Calculated properties

According to PBEsol on r²SCAN geometries, Se on Ru's site at the I2 stacking fault on (0001) in Ru (space group P63/mmc) (remark: not checked against measurements; the reference site may not be converged) has a ΔE_seg (site adjacent to the fault plane, nearest position, negative = segregation favored) of -0.691 eV.

At the r²SCAN+rVV10 on rescaled PBEsol geometries level, the (3 2 -3) surface of MoSi₂ (molybdenum disilicide) (C11b structure, unreconstructed, vicinal to (110)) (remark: not checked against measurements) shows a WF of 4.3 eV.

At the r²SCAN+rVV10 level, the reaction Si-O + HBr → Si-Br + H-O of one molecule with one Si-O bond in SiO₂ with an amorphous structure (for one representative 1.62 Å Si–O bond, attacked Si coordinated by 4 O, leaving O by 2 Si, Si–O–Si angle 128°) (remark: barely checked against measurements; a learned potential made the glass; probably about 0.2 eV too low, to judge by coupled cluster on molecules) shows a transition state energy E_TS (referenced to the free gas and pristine glass) of 1.57 eV and an E_act with respect to the molecule's most favorable state next to the bond of 0.95 eV.

At the r²SCAN-D4//ωB97X-D3(BJ) level, the MoH(O)₂Cl···SiH₃SiH₂Cl product complex formed by gas-phase ligand exchange between MoO₂Cl₂ and Si₂H₆ (2S+1 = 1) (remark: not checked against measurements) shows a ΔH(298 K) relative to separated reactants of 38.5 kJ mol⁻¹.

At the transition-state theory on HSE06-D3(BJ)//r²SCAN+rVV10 level, the reaction [C4H9O3P]H* + MoO2Cl2 → [C4H9O3P]MoO2Cl* + HCl at a full inhibitor layer of butylphosphonic acid (bound by BuPO3H2 + OH* → PC4H10O3* + H2O; 5.4 per nm²), less one molecule per cell, on amorphous Al2O3 with 7.2 OH per nm² (1.11 nm² cell, gas at 10 Pa) (remark: not checked against measurements; no saddle was found; one patch of a glass that a learned potential made; the products lie above the transition state; the reference layer relaxed to a lower form; the slab has a lower form; with estimated vibrations) shows a decadic logarithm of the reaction probability per incident molecule at 400 °C of -2.3.

According to RPBE//rev-vdW-DF2, an adlayer of atomic F on Co/Si-terminated CoSi2(110) (1.21 nm² cell) (remark: not checked against measurements; the surface itself rearranges; lies above a mixture of thinner and denser layers in rev-vdW-DF2; may be far too high, as forms that rebuild the surface were set aside) has a mean formation energy per adsorbate at 14.0 per nm², against F₂(g) of -3.30 eV.

At the RPBE level, the Σ17 (223)[11̄0] STGB in CsCl-type NiAl (remark: not checked against measurements; the cut leaves faces that lie above the crystal's plain ones; may depend on the cell's size) shows a separation energy of 2.98 J/m2.

According to DD-r²SCAN, tin on a lattice site complexed with sulfur on a lattice site in diamond cubic silicon (space group Fd3̄m) (net magnetization 1 μB (q = +1), 0 μB (q = 0)) has a ΔQ (+1/0) of 0.37 amu^½ Å and a maximum displacement of any atom between the q = +1 and q = 0 geometries of 0.02 Å.